When InB4NAs4 (space group R3m) is calculated with GFN1-xTB (tight binding) (remark: without LO-TO splitting), the ω_max(Γ) is 883 1/cm.
We ran DFT-PBEsol on the Nb-Ni-Cu compound NbNiCu₂ (space group P4mm) (fixed MoNiCu₂ cell) and found that its frequency of the lowest Γ-point optical mode (negative values denote imaginary frequencies) is 142.8 1/cm.
When SSe₂Sr₃ (space group P3̄m1) is calculated with DFT-PBEsol, the bulk modulus is 48 GPa.
When B₂InLuO₆ (space group R3̄) is calculated with DFT-PBEsol, the bulk modulus is 160 GPa.